Computed values

At the an optimally tuned hybrid (PBE-based, with a spin-orbit correction) level, strontium zinc tin selenide (SrZnSnSe4) (Ama2) shows an excess of the minimum direct energy gap over E_g as predicted by the optimally tuned hybrid of 0.22 eV.
According to an optimally tuned hybrid (PBE-based, with a spin-orbit correction), Ac2O2Te (I4/mmm) has an excess of the minimum direct energy gap over E_g as predicted by the optimally tuned hybrid of 0.07 eV.
According to an optimally tuned hybrid (PBE-based, with a spin-orbit correction), LiScSe2 (R-3m) has an excess of the minimum direct energy gap over E_g as predicted by the optimally tuned hybrid of 1.08 eV.
At the an optimally tuned hybrid (PBE-based, with a spin-orbit correction) level, LuCl3 (lutetium chloride) (P6_3/mmc) shows an excess of the minimum direct energy gap over E_g as predicted by the optimally tuned hybrid of 0.00 eV.
At the an optimally tuned hybrid (PBE-based, with a spin-orbit correction) level, lithium beryllium arsenide (LiBeAs) (P4/nmm) shows an excess of the minimum direct energy gap over E_g as predicted by the optimally tuned hybrid of 0.33 eV.
According to an optimally tuned hybrid (PBE-based), Si(OH)F3 (C2221) has an excess of the minimum direct energy gap over E_g as predicted by the optimally tuned hybrid of 0.00 eV, an optimally tuned α_SR of 40.5 % and a spread of the Wannier function used for tuning of 0.69 Å².
According to an optimally tuned hybrid (PBE-based, with a spin-orbit correction), lithium strontium gallium nitride (LiSrGaN2) (P2_1/c) has an excess of the minimum direct energy gap over E_g as predicted by the optimally tuned hybrid of 0.00 eV.
According to an optimally tuned hybrid (PBE-based, with a spin-orbit correction), Hg3GaOF7 (P3m1) has an excess of the minimum direct energy gap over E_g as predicted by the optimally tuned hybrid of 0.03 eV.
At the an optimally tuned hybrid (PBE-based, with a spin-orbit correction) level, zinc hafnium nitride (ZnHfN2) (P3m1) shows an excess of the minimum direct energy gap over E_g as predicted by the optimally tuned hybrid of 0.33 eV.
At the an optimally tuned hybrid (PBE-based, with a spin-orbit correction) level, ordered LiMg0.5Cd0.5Sb (P-4m2) shows an excess of the minimum direct energy gap over E_g as predicted by the optimally tuned hybrid of 0.03 eV.
At the an optimally tuned hybrid (PBE-based, with a spin-orbit correction) level, SrBiAlO4 (Cm) shows an excess of the minimum direct energy gap over E_g as predicted by the optimally tuned hybrid of 0.11 eV.
According to an optimally tuned hybrid (PBE-based, with a spin-orbit correction), strontium lutetium indium oxide (Sr2LuIn3O8) (Pmn2_1) has an excess of the minimum direct energy gap over E_g as predicted by the optimally tuned hybrid of 0.11 eV.
At the an optimally tuned hybrid (PBE-based, with a spin-orbit correction) level, Ga2GeO5 (P-1) shows an excess of the minimum direct energy gap over E_g as predicted by the optimally tuned hybrid of 0.08 eV.
According to an optimally tuned hybrid (PBE-based, with a spin-orbit correction), NaBiTi2O6 (R3) has an excess of the minimum direct energy gap over E_g as predicted by the optimally tuned hybrid of 0.08 eV.
According to an optimally tuned hybrid (PBE-based, with a spin-orbit correction), zinc-blende gallium nitride has an excess of the minimum direct energy gap over E_g as predicted by the optimally tuned hybrid of 0.00 eV.
According to an optimally tuned hybrid (PBE-based, with a spin-orbit correction), SnBrF (Pnma) has an excess of the minimum direct energy gap over E_g as predicted by the optimally tuned hybrid of 0.06 eV.